Relaxed structures from a DFT study of Si on B's site next to a vacancy of B in BN (F-43m)

They can include metastable forms and reference structures, such as a clean host or a free molecule. Learned potentials proposed many of the starting structures, and made any amorphous part.

A periodic cell (B126N128Si, net moment 2 μB), relaxed in r2SCAN:
255
Lattice="-7.2192 7.2192 7.2192 7.2192 -7.2192 7.2192 7.2192 7.2192 -7.2192" pbc="T T T"
Si 7.248 7.156 -7.156
N 6.249 8.179 -6.244
B 5.373 7.206 -5.366
N 8.22 4.418 -4.418
N 6.215 6.381 -4.432
B 7.211 3.616 -3.615
B 5.41 5.417 -3.616
B 7.211 7.198 -3.627
B 5.405 9.027 -3.596
B 3.606 10.831 -3.606
N 4.514 2.71 -2.71
N 8.125 2.699 -2.698
N 6.315 4.514 -2.71
N 4.49 6.32 -2.689
N 8.12 6.313 -2.713
N 6.309 8.128 -2.699
N 4.507 9.93 -2.701
B 3.621 1.81 -1.809
B 7.218 1.804 -1.803
B 10.824 1.805 -1.805
B 1.807 3.617 -1.806
B 5.417 3.614 -1.808
B 9.025 3.608 -1.802
B 3.603 5.417 -1.799
B 7.217 5.414 -1.812
B 1.798 7.221 -1.798
B 5.407 7.22 -1.803
B 3.604 9.026 -1.799
B 1.804 10.83 -1.799
N 4.522 0.907 -0.907
N 8.121 0.901 -0.901
N 11.726 0.9 -0.9
N 2.722 2.722 -0.904
N 6.319 2.71 -0.904
N 9.925 2.706 -0.9
N 0.901 4.512 -0.899
N 4.514 4.517 -0.902
N 8.121 4.512 -0.904
N 2.7 6.318 -0.896
N 6.315 6.317 -0.904
N 0.898 8.124 -0.898
N 4.508 8.123 -0.898
N 2.707 9.927 -0.899
N 0.903 11.733 -0.897
B 3.623 0.005 -0.005
B 7.218 0 0.001
B 10.818 -0.005 0.005
B 1.843 1.832 0.003
B 5.42 1.809 -0.002
B 9.02 1.804 0.001
B 12.603 1.829 0.006
B 0.001 3.613 0.004
B 3.62 3.619 0
B 7.219 3.611 -0.002
B 1.803 5.417 0.004
B 5.416 5.417 -0.002
B 9.021 5.415 -0.002
B -0.002 7.222 0.003
B 3.606 7.221 0.002
B 7.217 7.216 -0.003
B 1.801 9.029 0.003
B 5.416 9.021 0.001
B -0.008 10.846 0.021
N 1.076 -0.939 0.939
N 4.518 -0.903 0.903
N 8.119 -0.903 0.903
N 11.714 -0.906 0.906
N 2.738 0.922 0.903
N 6.318 0.903 0.902
N 9.92 0.903 0.905
N 0.904 2.709 0.906
N 4.521 2.715 0.902
N 8.12 2.708 0.902
N 11.716 2.719 0.906
N -0.903 4.512 0.905
N 2.708 4.514 0.904
N 6.318 4.514 0.902
N 0.9 6.318 0.904
N 4.511 6.317 0.903
N 8.119 6.315 0.902
N -0.904 8.124 0.903
N 2.705 8.123 0.904
N 6.317 8.118 0.903
N 0.9 9.932 0.906
B 3.622 -1.811 1.811
B 7.218 -1.804 1.805
B 10.819 -1.811 1.811
B 1.844 -0.024 1.815
B 5.417 0 1.805
B 9.019 -0.001 1.808
B 0.001 1.829 1.843
B 3.622 1.811 1.803
B 7.218 1.804 1.804
B 10.812 1.81 1.812
B -1.809 3.616 1.811
B 1.808 3.613 1.809
B 5.418 3.611 1.803
B 9.02 3.612 1.805
B 0 5.417 1.806
B 3.608 5.415 1.804
B 7.219 5.413 1.803
B -1.804 7.221 1.803
B 1.802 7.222 1.804
B 5.414 7.217 1.803
B -0.002 9.032 1.806
B 3.614 9.02 1.803
B 1.809 10.831 1.798
N 4.521 -2.712 2.712
N 8.118 -2.706 2.706
N 11.719 -2.709 2.709
N 2.738 -0.905 2.727
N 6.318 -0.903 2.709
N 9.918 -0.902 2.712
N 0.903 0.897 2.706
N 4.519 0.903 2.709
N 8.119 0.903 2.709
N 11.696 0.916 2.727
N -0.906 2.72 2.723
N 2.708 2.707 2.707
N 6.318 2.705 2.705
N 9.918 2.712 2.71
N -2.709 4.514 2.709
N 0.901 4.513 2.708
N 4.51 4.511 2.706
N 8.12 4.511 2.706
N -0.901 6.318 2.705
N 2.703 6.317 2.705
N 6.316 6.314 2.708
N 0.902 8.124 2.707
N 4.513 8.118 2.707
N -0.904 9.929 2.706
N 2.72 9.915 2.713
B 3.615 -3.612 3.613
B 7.219 -3.604 3.604
B 10.827 -3.607 3.608
B 1.809 -1.797 3.608
B 5.418 -1.805 3.613
B 9.02 -1.804 3.612
B 3.621 -0.003 3.616
B 7.218 0 3.612
B 10.811 0.002 3.625
B 1.804 1.799 3.609
B 5.415 1.802 3.609
B 9.018 1.806 3.615
B -0.002 3.615 3.618
B 3.606 3.607 3.608
B 7.218 3.601 3.604
B -1.801 5.417 3.608
B 1.8 5.415 3.608
B 5.41 5.409 3.603
B -3.599 7.22 3.601
B 0 7.222 3.608
B 3.602 7.217 3.603
B 7.22 7.216 3.606
B -1.802 9.028 3.605
B 1.805 9.022 3.611
B 5.413 9.023 3.607
N 4.515 -4.515 4.516
N 8.121 -4.501 4.501
N 2.72 -2.712 4.524
N 6.318 -2.708 4.515
N 9.922 -2.705 4.514
N 4.52 -0.903 4.519
N 8.118 -0.902 4.516
N 2.707 0.899 4.512
N 6.316 0.901 4.513
N 9.915 0.905 4.521
N 0.9 2.705 4.512
N 4.507 2.702 4.509
N 8.119 2.708 4.514
N -4.511 4.513 4.512
N -0.902 4.515 4.515
N 2.699 4.509 4.508
N 6.313 4.496 4.5
N -2.698 6.317 4.504
N 0.901 6.318 4.512
N 4.497 6.314 4.5
N 8.123 6.314 4.511
N -4.497 8.124 4.498
N -0.9 8.123 4.51
N 2.706 8.119 4.513
N 6.315 8.118 4.512
B 7.222 -5.389 5.39
B 5.413 -3.607 5.416
B 3.614 -1.803 5.419
B 7.218 -1.804 5.418
B 1.801 -0.003 5.41
B 5.416 -0.001 5.418
B -0.003 1.803 5.415
B 3.604 1.799 5.413
B 7.216 1.804 5.416
B -1.804 3.611 5.418
B 1.798 3.605 5.413
B 5.405 3.596 5.412
B -3.597 5.416 5.408
B -0.001 5.416 5.416
B 3.593 5.408 5.409
B 7.22 5.376 5.391
B -5.376 7.217 5.388
B -1.8 7.221 5.411
B 1.801 7.218 5.415
B 5.384 7.214 5.39
N 8.176 -6.258 6.258
N 6.315 -4.512 6.32
N 4.513 -2.707 6.32
N 2.705 -0.904 6.316
N 6.317 -0.902 6.321
N 0.898 0.898 6.315
N 4.508 0.898 6.316
N -0.903 2.706 6.318
N 2.696 2.698 6.314
N 6.309 2.699 6.311
N -2.701 4.511 6.316
N 0.9 4.51 6.317
N 4.477 4.492 6.303
N 6.249 6.245 6.26
N -4.481 6.317 6.297
N -0.901 6.318 6.317
N 2.701 6.315 6.316
B 3.602 -3.603 7.221
B 5.414 -1.803 7.222
B 3.606 -0.002 7.218
B 1.798 1.798 7.217
B 5.407 1.803 7.219
B -3.598 3.603 7.223
B -0.002 3.608 7.22
B 3.592 3.594 7.217
B -5.375 5.404 7.243
B -1.802 5.414 7.219
B 1.8 5.411 7.22
B 5.373 5.366 7.232
N 2.703 -2.704 8.121
N 4.511 -0.903 8.122
N 2.701 0.896 8.121
N -2.7 2.7 8.123
N 0.899 2.703 8.122
N 4.49 2.69 8.119
N 6.215 4.432 8.057
N -4.482 4.492 8.124
N -0.901 4.511 8.122
N 2.698 4.508 8.122
B 3.608 -1.804 9.023
B 1.803 -0.004 9.022
B -0.001 1.802 9.023
B 3.603 1.799 9.022
B -1.802 3.607 9.025
B 1.8 3.607 9.023
B 5.41 3.616 9.022
N 2.708 -0.903 9.925
N 0.901 0.9 9.927
N 4.514 0.902 9.922
N -0.902 2.705 9.927
N 2.703 2.706 9.925
B 1.808 -1.809 10.826
B 1.807 1.807 10.821

A periodic cell (B126N128Si, charge -1, net moment 1 μB), relaxed in r2SCAN:
255
Lattice="-7.2192 7.2192 7.2192 7.2192 -7.2192 7.2192 7.2192 7.2192 -7.2192" pbc="T T T"
B 7.229 5.412 -5.395
B 5.451 7.241 -5.433
N 4.514 4.512 -4.511
N 8.128 4.503 -4.502
N 6.323 6.293 -4.487
N 4.514 8.123 -4.513
B 3.614 3.616 -3.612
B 7.219 3.606 -3.604
B 5.422 5.413 -3.606
B 3.618 7.225 -3.617
N 4.512 2.709 -2.706
N 8.114 2.706 -2.706
N 11.729 2.706 -2.706
N 2.719 4.524 -2.712
N 6.316 4.506 -2.699
N 9.927 4.509 -2.702
N 4.516 6.32 -2.707
N 2.708 8.125 -2.708
N 6.317 8.12 -2.707
N 4.509 9.928 -2.706
B 3.608 1.81 -1.802
B 7.216 1.804 -1.804
B 10.792 1.817 -1.781
B 1.815 3.628 -1.809
B 5.414 3.61 -1.802
B 9.015 3.615 -1.8
B 3.615 5.422 -1.809
B 7.218 5.415 -1.801
B 1.808 7.222 -1.808
B 5.415 7.222 -1.809
B 3.611 9.025 -1.807
B 1.809 10.824 -1.8
N 0.908 0.912 -0.892
N 4.511 0.903 -0.901
N 8.114 0.902 -0.902
N 11.541 0.935 -0.87
N 2.712 2.713 -0.903
N 6.314 2.707 -0.9
N 9.895 2.728 -0.9
N 0.926 4.537 -0.909
N 4.513 4.515 -0.902
N 8.113 4.517 -0.899
N 2.714 6.326 -0.904
N 6.315 6.319 -0.901
N 4.512 8.124 -0.903
N 2.709 9.924 -0.902
N 0.914 11.719 -0.897
B 3.608 0.002 0.006
B 7.216 0.001 0
B 10.792 0.023 0.012
B 1.799 1.811 0.006
B 5.412 1.805 0
B 9.015 1.811 0.006
B 3.607 3.61 -0.002
B 7.215 3.612 0.002
B 1.805 5.417 -0.01
B 5.412 5.416 -0.001
B 3.609 7.222 -0.004
B 1.803 9.023 0
B 5.412 9.025 -0.002
B 0.001 10.824 0.007
B 0.017 0.029 0.081
N 0.939 -0.924 0.927
N 4.512 -0.902 0.904
N 8.114 -0.902 0.902
N 11.729 -0.902 0.902
N 2.712 0.901 0.909
N 6.314 0.905 0.903
N 9.895 0.905 0.923
N 0.902 2.702 0.898
N 4.512 2.705 0.901
N 8.112 2.712 0.908
N 2.706 4.511 0.899
N 6.313 4.514 0.904
N 0.897 6.317 0.897
N 4.51 6.318 0.902
N 2.703 8.122 0.9
N 0.902 9.923 0.905
N -0.9 11.716 0.92
N -0.829 0.828 0.988
N 11.632 2.8 0.996
B 3.614 -1.808 1.812
B 7.219 -1.799 1.802
B 10.833 -1.796 1.801
B 1.815 -0.005 1.824
B 5.414 0.002 1.806
B 9.015 0.005 1.811
B -0.022 1.772 1.781
B 3.607 1.802 1.806
B 7.215 1.806 1.808
B 10.832 1.795 1.802
B 1.792 3.598 1.794
B 5.41 3.604 1.8
B 9.019 3.613 1.809
B -0.009 5.404 1.794
B 3.601 5.409 1.796
B 7.217 5.416 1.804
B 1.791 7.216 1.795
B 5.41 7.222 1.802
B -0.006 9.021 1.804
B 3.604 9.026 1.803
B -1.804 10.824 1.814
B 1.808 10.826 1.811
N 4.514 -2.707 2.708
N 8.128 -2.698 2.699
N 2.719 -0.908 2.72
N 6.316 -0.895 2.702
N 9.927 -0.897 2.705
N 0.926 0.896 2.733
N 4.513 0.902 2.711
N 8.113 0.906 2.713
N -0.906 2.703 2.706
N 2.706 2.703 2.707
N 6.313 2.708 2.71
N 9.913 2.713 2.72
N -2.714 4.522 2.718
N 0.894 4.506 2.702
N 4.508 4.5 2.696
N 8.116 4.517 2.712
N -0.908 6.315 2.705
N 2.689 6.312 2.692
N 6.315 6.32 2.707
N -2.709 8.122 2.708
N 0.89 8.12 2.699
N 4.507 8.123 2.703
N -0.905 9.922 2.711
N 2.705 9.924 2.707
B 3.614 -3.614 3.619
B 7.229 -3.591 3.608
B 1.811 -1.809 3.619
B 5.422 -1.802 3.609
B 9.03 -1.796 3.606
B 0.007 -0.006 3.611
B 3.615 -0.004 3.618
B 7.218 0.003 3.611
B -1.805 1.804 3.599
B 1.805 1.794 3.613
B 5.412 1.803 3.612
B 9.02 1.805 3.614
B -3.613 3.612 3.613
B -0.009 3.599 3.6
B 3.601 3.6 3.605
B 7.217 3.608 3.612
B -1.808 5.415 3.611
B 1.788 5.406 3.601
B 5.407 5.393 3.588
B -3.612 7.223 3.614
B -0.009 7.215 3.605
B 3.571 7.22 3.585
B -1.807 9.023 3.612
B 1.791 9.02 3.603
N 8.158 -4.488 4.491
N 6.323 -2.682 4.489
N 0.907 -0.907 4.522
N 4.516 -0.903 4.516
N 8.126 -0.893 4.507
N 2.714 0.9 4.522
N 6.315 0.903 4.515
N 0.897 2.701 4.513
N 4.51 2.706 4.514
N 8.118 2.708 4.516
N -4.515 4.515 4.517
N -0.908 4.509 4.511
N 2.689 4.496 4.508
N 6.315 4.511 4.516
N -2.71 6.319 4.515
N 0.889 6.31 4.506
N 4.46 6.262 4.458
N -4.511 8.126 4.514
N -0.907 8.12 4.513
N 2.672 8.12 4.489
B 7.236 -5.334 5.444
B 5.451 -3.629 5.437
B 3.618 -1.813 5.42
B 7.226 -1.804 5.409
B 1.808 -0.004 5.418
B 5.415 -0.005 5.418
B -0.004 1.801 5.411
B 3.609 1.801 5.418
B 7.217 1.804 5.417
B -1.809 3.608 5.412
B 1.791 3.599 5.412
B 5.41 3.607 5.418
B -3.612 5.418 5.419
B -0.009 5.409 5.411
B 3.571 5.389 5.416
B 7.243 5.394 5.427
B -5.419 7.233 5.429
B -1.808 7.22 5.416
B 1.791 7.213 5.409
Si 5.393 7.298 5.493
N 6.39 -4.427 6.243
N 4.514 -2.708 6.319
N 2.708 -0.904 6.321
N 6.317 -0.903 6.316
N 0.901 0.901 6.318
N 4.512 0.902 6.32
N 8.12 0.903 6.316
N -0.907 2.705 6.317
N 2.703 2.705 6.317
N 6.315 2.707 6.319
N -2.709 4.513 6.318
N 0.89 4.503 6.315
N 4.507 4.507 6.319
N -4.511 6.318 6.322
N -0.907 6.317 6.316
N 2.672 6.294 6.316
N 6.38 6.255 6.392
B 3.613 -3.613 7.21
B 7.198 -3.634 7.187
B 1.801 -1.801 7.22
B 5.414 -1.816 7.219
B -0.002 0.002 7.219
B 3.611 -0.003 7.22
B 7.215 -0.004 7.216
B 1.803 1.804 7.218
B 5.412 1.803 7.221
B -3.608 3.608 7.221
B -0.006 3.608 7.216
B 3.604 3.607 7.222
B -5.404 5.412 7.234
B -1.807 5.416 7.219
B 1.791 5.408 7.216
B 5.412 5.393 7.258
N 2.693 -2.695 8.128
N 6.313 -2.709 8.118
N 0.899 -0.899 8.123
N 4.509 -0.902 8.124
N -0.904 0.904 8.122
N 2.709 0.903 8.12
N 6.312 0.902 8.12
N -2.708 2.707 8.12
N 0.902 2.709 8.119
N 4.512 2.706 8.122
N -4.504 4.504 8.126
N -0.905 4.516 8.118
N 2.705 4.511 8.119
B 5.423 -3.621 9.013
B 3.607 -1.802 9.027
B 1.809 0.004 9.02
B 5.41 -0.003 9.023
B 0.001 1.812 9.019
B 3.611 1.806 9.023
B -1.804 3.618 9.02
B 1.808 3.615 9.021
N 2.704 -0.898 9.93
N 0.914 0.907 9.915
N -0.9 2.724 9.912
N 2.715 2.711 9.919
B 1.804 -1.801 10.833
B 0.024 0.012 10.809
B -1.808 1.844 10.808
B 1.816 1.819 10.827
N 0.901 -0.897 11.737
N -0.839 0.977 11.67

A periodic cell (B126N128Si, charge -2), relaxed in r2SCAN:
255
Lattice="-7.2192 7.2192 7.2192 7.2192 -7.2192 7.2192 7.2192 7.2192 -7.2192" pbc="T T T"
N 6.324 8.11 -6.308
B 5.421 7.213 -5.407
N 4.51 4.514 -4.509
N 6.318 6.311 -4.509
N 4.515 8.111 -4.502
B 3.607 3.612 -3.606
B 10.786 3.638 -3.58
B 5.421 5.412 -3.606
B 9.051 5.373 -3.58
B 3.614 7.216 -3.608
B 5.42 9.013 -3.601
N 9.846 4.433 -2.794
N 4.51 2.707 -2.708
N 11.723 2.711 -2.7
N 2.707 4.513 -2.706
N 6.315 4.51 -2.71
N 4.512 6.314 -2.705
N 8.124 6.31 -2.7
N 6.317 8.117 -2.7
N 4.511 9.923 -2.704
B 10.828 1.825 -1.804
B 1.807 3.601 -1.802
B 5.421 3.612 -1.81
B 9.061 3.648 -1.844
B 3.611 5.414 -1.806
B 7.239 5.414 -1.804
B 5.42 7.216 -1.8
B 3.61 9.022 -1.804
B 1.81 10.835 -1.807
N 11.733 0.901 -0.899
N 2.711 2.704 -0.903
N 6.318 2.711 -0.91
N 9.934 2.712 -0.909
N 0.916 4.494 -0.898
N 4.512 4.515 -0.906
N 8.125 4.521 -0.909
N 2.706 6.313 -0.904
N 6.314 6.32 -0.899
N 4.509 8.12 -0.903
N 2.705 9.924 -0.905
B 10.834 0.006 -0.003
B 1.808 1.797 0.003
B 5.421 1.813 -0.011
B 9.04 1.824 -0.018
B 0 3.589 0.013
B 3.613 3.612 -0.005
B 7.237 3.627 -0.018
B 1.808 5.406 0.002
B 5.419 5.42 -0.003
B 0.018 7.205 0.024
B 3.607 7.217 -0.001
B 1.802 9.02 -0.001
B 5.407 9.026 0.004
B 3.605 10.828 0.001
B 1.802 12.63 0.001
B 0.001 14.432 0.004
N 2.709 0.901 0.896
N 6.325 0.912 0.887
N 9.934 0.903 0.897
N 0.913 2.695 0.912
N 4.514 2.718 0.889
N 8.13 2.716 0.892
N 11.74 2.68 0.93
N -0.874 4.487 0.948
N 2.71 4.51 0.903
N 6.317 4.52 0.897
N 0.914 6.309 0.916
N 4.509 6.318 0.903
N 8.094 6.327 0.93
N 2.703 8.112 0.895
N 6.304 8.129 0.911
N 0.892 9.917 0.892
N 4.505 9.922 0.895
N 2.7 11.725 0.893
N 0.897 13.53 0.895
B 10.83 -1.804 1.805
B 1.804 -0.015 1.804
B 5.421 0.008 1.791
B 9.035 0.006 1.79
B 0.007 1.791 1.816
B 3.616 1.81 1.792
B 7.23 1.817 1.785
B 10.842 1.803 1.805
B -1.799 3.589 1.816
B 1.808 3.602 1.811
B 5.419 3.622 1.79
B 9.037 3.624 1.788
B 0.003 5.397 1.819
B 3.61 5.416 1.805
B 7.216 5.428 1.805
B 1.806 7.214 1.809
B 5.407 7.227 1.812
B -0.007 9.018 1.803
B 3.596 9.023 1.804
B 1.795 10.82 1.807
B -0.003 12.621 1.804
N 8.12 -2.703 2.706
N 2.69 -0.909 2.678
N 6.342 -0.898 2.67
N 9.928 -0.902 2.705
N 0.907 0.894 2.712
N 4.515 0.928 2.67
N 8.138 0.909 2.689
N -0.895 2.693 2.724
N 2.711 2.707 2.707
N 6.322 2.724 2.689
N 9.931 2.708 2.707
N -2.706 4.505 2.715
N 0.912 4.507 2.72
N 4.511 4.515 2.705
N 8.122 4.518 2.707
N -0.905 6.31 2.71
N 2.708 6.316 2.71
N 6.305 6.321 2.717
N 0.894 8.111 2.701
N 4.505 8.124 2.711
N -0.914 9.919 2.701
N 2.695 9.899 2.679
N 0.874 11.72 2.679
B 7.204 -3.603 3.618
B 5.38 -1.817 3.576
B 9.024 -1.806 3.605
B 0.016 -0.016 3.625
B 3.596 -0.033 3.576
B 7.241 0 3.571
B 1.81 1.791 3.618
B 5.414 1.828 3.571
B 9.034 1.811 3.6
B -3.607 3.608 3.608
B 0.004 3.6 3.617
B 3.607 3.611 3.605
B 7.224 3.62 3.6
B -1.809 5.408 3.608
B 1.806 5.413 3.613
B 5.41 5.42 3.611
B -0.006 7.215 3.606
B 3.606 7.226 3.613
B 7.207 7.226 3.618
B -1.81 9.019 3.606
B 1.796 9.027 3.603
B 0.002 10.821 3.603
N 4.497 -0.916 4.319
N 8.119 -4.511 4.517
N 6.314 -2.704 4.512
N 8.125 -0.903 4.507
N 2.709 0.901 4.512
N 9.927 0.901 4.51
N 6.374 0.961 4.463
N 0.902 2.706 4.517
N 4.51 2.712 4.507
N 8.134 2.72 4.509
N -4.511 4.514 4.513
N -0.903 4.51 4.514
N 2.707 4.513 4.513
N 6.315 4.513 4.51
N -2.711 6.314 4.512
N 0.901 6.316 4.511
N 4.508 6.318 4.515
N 8.117 6.317 4.515
N -4.515 8.122 4.514
N -0.912 8.113 4.508
N 2.704 8.121 4.509
N 6.311 8.123 4.519
N 0.877 9.902 4.502
B 7.217 -5.417 5.427
B 7.236 -1.844 5.413
Si 5.334 -0.079 5.4
B 9.025 -0.003 5.41
B -0.003 1.803 5.427
B 3.57 1.822 5.413
B 7.24 1.827 5.406
B -1.808 3.609 5.417
B 1.795 3.613 5.417
B 5.41 3.611 5.41
B -3.611 5.414 5.414
B -0.002 5.416 5.413
B 3.608 5.417 5.413
B 7.216 5.416 5.415
B -5.416 7.217 5.417
B -1.807 7.218 5.41
B 1.806 7.227 5.409
B 5.41 7.225 5.419
B -3.609 9.023 5.413
B 0.001 9.026 5.4
B 5.379 -3.581 5.454
B 1.832 -0.035 5.454
N 6.341 -4.538 6.328
N 0.875 0.928 6.328
N 8.121 0.898 6.314
N -0.912 2.714 6.319
N 2.688 2.722 6.321
N 6.311 2.708 6.314
N -2.711 4.513 6.315
N 0.898 4.517 6.316
N 4.507 4.512 6.315
N 8.118 4.51 6.314
N -4.512 6.314 6.315
N -0.902 6.319 6.312
N 2.709 6.317 6.313
N 6.314 6.315 6.317
N -6.311 8.113 6.319
N -2.706 8.123 6.312
N 0.906 8.124 6.309
N 4.599 -2.782 6.405
N 6.382 -0.976 6.384
N 2.631 -0.814 6.405
N 4.437 0.968 6.384
B 5.42 -5.415 7.229
B 3.643 -3.576 7.187
B 5.388 -1.89 7.243
B 1.838 -1.77 7.187
B -0.001 0.007 7.229
B 3.524 -0.026 7.243
B 1.783 1.806 7.233
B 5.399 1.824 7.244
B -0.009 3.614 7.222
B 3.6 3.614 7.221
B 7.214 3.608 7.218
B -1.807 5.417 7.218
B 1.806 5.419 7.214
B 5.411 5.413 7.218
B -3.608 7.219 7.218
B 0.007 7.227 7.208
N 2.713 -2.701 8.123
N 4.503 -0.91 8.136
N 6.308 0.895 8.12
N 0.889 2.719 8.131
N 4.503 2.72 8.135
N -0.905 4.515 8.116
N 2.704 4.515 8.122
N 6.306 4.509 8.114
N -2.706 6.319 8.112
N 0.912 6.32 8.108
N 4.513 6.315 8.122
N 2.681 0.932 8.168
B 3.603 -1.81 9.017
B 1.783 0.007 9.036
B 5.398 -0.016 9.021
B -0.015 1.813 9.035
B 3.591 1.809 9.039
B -1.821 3.609 9.023
B 1.796 3.614 9.03
B 5.409 3.612 9.028
B -3.617 5.408 9.023
B 0.004 5.421 9.011
N 2.699 -0.901 9.934
N 0.887 0.911 9.943
N 4.504 0.901 9.93
N -0.912 2.713 9.932
N 2.701 2.718 9.939
N -2.715 4.496 9.897
B 1.803 -1.801 10.827
B 3.602 -0.003 10.828
B -1.822 1.822 10.844
B 1.794 1.809 10.837
